{"compound": "HfZr3N4", "space_group": "Pm-3m", "method": "r2SCAN", "remark": "with spin-orbit coupling", "energy above the convex hull of competing phases [meV per atom]": 41}
{"compound": "triclinic AgMgBe₂AlTe₅", "space_group": "No. 1", "method": "r²SCAN+rVV10", "energy above the convex hull of competing phases [meV per atom]": 33}
{"compound": "orthorhombic magnesium cadmium antimonide (MgCdSb₄)", "space_group": "No. 22", "method": "r²SCAN+rVV10", "energy above the convex hull of competing phases [meV per atom]": 30}
{"compound": "orthorhombic Pd₅Cu₂In₂ intermetallic", "space_group": "No. 63", "method": "r2SCAN", "energy above the convex hull of competing phases [meV per atom]": 15, "total DOS at the Fermi energy [per eV per atom]": 0.27}